Simulation summary

[r2SCAN] (1 0 0)-oriented GaLa₂Pt surface in P2₁/m, #11, 11.4 Å thick: surface energy = 0.92 J/m²
[r2SCAN] MnFe4Al3 in P4/mmm, (110) surface, 4.0 Å film (remark: doubtful): surface energy = 1.38 J/m²
[HSE06] (11-20)-oriented InSSeZr surface in R3m, #160, 5.4 Å thick (remark: doubtful: it includes the strain energy of another functional's geometry): surface energy = 0.48 J/m²
[HSE06] (0 0 1)-oriented AuLa₄Ru surface in C2/c, #15, 12.2 Å thick (remark: doubtful: it includes the strain energy of another functional's geometry): surface energy = 0.88 J/m²
[Stillinger-Weber (force field)] (1 0 0)-oriented Hg₂S₃Zn surface in Cmc2₁, #36, 18.1 Å thick: surface energy = 0.69 J/m²
[HSE06] (1 0 0)-oriented BaGeIrSn surface in P4/nmm, #129, 6.3 Å thick (remark: doubtful: it includes the strain energy of another functional's geometry): surface energy = 0.81 J/m²
[CHGNet 0.3.0 (machine-learned potential)] MnCo in Pmma, (100) surface, 7.8 Å film: surface energy = 1.32 J/m²
[HSE06] (0 1 0)-oriented CaIrO₄ surface in P2₁/c, #14, 5.1 Å thick (remark: doubtful: it includes the strain energy of another functional's geometry): surface energy = 0.65 J/m²
[HSE06] (1 0 0)-oriented Rh₅V₄ surface in I4/mmm, #139, 8.0 Å thick (remark: doubtful: it includes the strain energy of another functional's geometry): surface energy = 2.63 J/m²
[PET-OMat-S (machine-learned potential)] (1 0 0)-oriented BiO₈V₂Y surface in I-4m2, #119, 3.6 Å thick: surface energy = 0.47 J/m²
[PBEsol] (1 0 1)-oriented Al₄Co₅Ti surface in P4/mmm, #123, 11.2 Å thick: surface energy = 2.96 J/m²
[PET-OMat-S (machine-learned potential)] (0 1 0)-oriented Al₃Au₂NiSc₂Zr surface in Amm2, #38, 18.7 Å thick: surface energy = 1.45 J/m²